First-principles data

formula, symmetry, experiment, functional, modulus of elasticity in shear [GPa], E [GPa], negative ratio of transverse to axial strain, ρ [g cm⁻³], K [GPa], universal anisotropy index A^U
Ag-In compound Ag3In2, P-3m1, -, r²SCAN, 21.7, 59.4, 0.37, 8.71, 74.4, 2.9
MgSnTe2 (magnesium tin telluride), R-3m, -, r2SCAN+rVV10, 26.5, 67.4, 0.27, 5.67, 48.7, 0.58
K2AgP (potassium silver phosphide), Cmcm, -, r2SCAN+rVV10, 14.0, 35.9, 0.28, 3.29, 27.2, 1.3
BaPtGe2 (barium platinum germanide), Cmcm, -, r²SCAN, 35.0, 91.0, 0.30, 8.48, 75.3, 0.25
Bi4GeTe6S, P-3m1, -, r2SCAN+rVV10, 20.5, 50.8, 0.24, 7.33, 30.1, 1.5
FePd4In, C2/m, -, r²SCAN, 40.6, 112, 0.38, 10.8, 160, 3.5
Ta-V-Ru compound Ta2VRu, Fm-3m, -, r²SCAN, 100, 263, 0.31, 13.7, 232, 0.20
Sc2Te3, P21/m, Sc2Te3 (hexagonal): density = 5.29 g/cm³ (298 K), r2SCAN+rVV10, 23.2, 57.9, 0.25, 5.24, 38.1, 0.35
WPt2Ag, P4/mmm, -, r²SCAN, 89.9, 236, 0.31, 18, 210, 0.37
Ba4Fe3Se10 (barium iron selenide), P21/c, -, r2SCAN+rVV10, 22.4, 56.8, 0.27, 5.51, 40.8, 0.77
Ta-Pd-Au compound Ta2Pd9Au, P4/mmm, -, r²SCAN, 83.1, 219, 0.32, 13.7, 201, 0.31
Pt-Pd-In compound Pt2PdIn, P4/mmm, -, r²SCAN, 55.6, 153, 0.37, 15.8, 198, 0.86